γ-molybdenum monocarbide, Gd(Mo) defect, 1 in every 18 substituted by r2SCAN meta-GGA -> DOS within ~0.4 eV of E_F 0.327 states/eV per atom, spin polarization near the Fermi level -4.45 %, total magnetic moment per cell 7.651 μ_B, maximum local spin moment 6.932 μ_B
Hf5AlSn2 (space group C2/c), Ta(Hf) defect (15-fold site), 1 in every 20 substituted by rev-vdW-DF2 -> DOS within ~0.4 eV of E_F 0.779 states/eV per atom
Zr2Zn3Ga3 (space group Pmmm) by OFR2 -> DOS within ~0.4 eV of E_F 0.259 states/eV per atom
YbPdPb (space group P-62m), Y(Yb) defect, 1 in every 9 substituted by r2SCAN meta-GGA (remark: doubtful: the average over energy may be far from the value at the Fermi level itself, and can even change the other way) -> DOS within ~0.4 eV of E_F 4.003 states/eV per atom
Pd7BiAs2 (space group Fmmm), neutral Pd vacancy (10-fold site), 30-atom cell by DFT (PBEsol) -> DOS within ~0.4 eV of E_F 0.475 states/eV per atom
TiMo5PtAl (space group Pmm2) by vdW-DF2 -> DOS within ~0.4 eV of E_F 0.981 states/eV per atom
YSc5Ga2O2 (space group Amm2) by TASK -> DOS within ~0.4 eV of E_F 0.605 states/eV per atom
cubic BaFeO3 (space group Pm-3m) by DFT (PBEsol) -> DOS within ~0.4 eV of E_F 0.252 states/eV per atom, spin polarization near the Fermi level -23.12 %, maximum local spin moment 2.778 μ_B
Sc4CoPd2Zn (space group R-3m), neutral Sc vacancy (next to 3 Co, 4 Pd, 6 Sc and 1 Zn), 32-atom cell by BEEF-vdW -> DOS within ~0.4 eV of E_F 0.687 states/eV per atom
HfRuPtSi2 (space group I-4m2), Co substituting for Pt, 1 in 5 by r2SCAN meta-GGA -> DOS within ~0.4 eV of E_F 0.350 states/eV per atom
CrRh2Se4 (space group P-1) by vdW-DF-C09 -> DOS within ~0.4 eV of E_F 0.482 states/eV per atom, maximum local spin moment 3.077 μ_B
Ta5V2C7 (space group R-3m) by r2SCAN meta-GGA -> DOS within ~0.4 eV of E_F 0.368 states/eV per atom